Computed values

Q: What does r2SCAN give for an O atom (bonded to 2 Ga and 2 Zn; to 2 Ga and 1 Zn without the defect; 2.99 Å from the defect) at an O vacancy (charge 0; the missing O was bonded to 3 Ga; nearest metals Ga at 1.6 Å, Ga at 1.8 Å, Ga at 2.4 Å, Zn at 2.7 Å and Ga at 3.5 Å) in amorphous In-Ga-Zn oxide (In:Ga:Zn = 1:2:1) (remark: not checked against measurements; a learned potential made the glass; with the core hole its sign may differ)?
A: The initial-state O 1s core-level binding energy shift relative to the O average in the defect-free film is -0.11 eV and the initial-state O 1s core-level binding energy shift relative to the same atom in the defect-free structure is -0.23 eV.